Simulation summary

formula  symmetry  method  result
BaYNi2P2  P-3m1, no. 164  r2SCAN meta-GGA  mean atoms-in-molecules (AIM) charge on Ba 1.21 e; mean atoms-in-molecules (AIM) charge on Y 1.80 e; mean atoms-in-molecules (AIM) charge on Ni -0.30 e; mean atoms-in-molecules (AIM) charge on P -1.21 e
Al2AmTe4  P4/nbm, no. 125  r²SCAN+rVV10  energy above the hull (EAH) 0.0 meV/atom; atomization energy per atom 3.75 eV atom⁻¹; theoretical density 6.04 g cm⁻³; formation energy E_f calculated with spin–orbit coupling (SOC) -0.836 eV atom⁻¹
SrPdInGa  R3m  r2SCAN meta-GGA  modulus of rigidity 26.0 GPa; modulus of elasticity 67.5 GPa; ν 0.30; theoretical density 6.32 g cm⁻³; modulus of hydrostatic compression 53.0 GPa; A^U 0.27
ScMgRhPd  F-43m, no. 216  r2SCAN meta-GGA  450 nm reflectance 42 %; 550 nm reflectance 54 %; 633 nm reflectance 61 %; 650 nm reflectance 63 %
VCr4Ir5  P4/mmm, no. 123  r2SCAN meta-GGA  magnetic moment per atom 0.0 μB/atom
NaPH2Se2  C2/m, no. 12  r²SCAN+rVV10  average QTAIM atomic volume of Na 9.9 Å3; average QTAIM atomic volume of P 12.9 Å3; average QTAIM atomic volume of H 10.4 Å3; average QTAIM atomic volume of Se 37.6 Å3
Li2MnRuO6  C2  r²SCAN+U  ΔH_f -1.6 eV atom⁻¹
K4Sc3US8  R-3m, no. 166  r2SCAN meta-GGA  magnetization 0.091 T; P(E_F) 91 %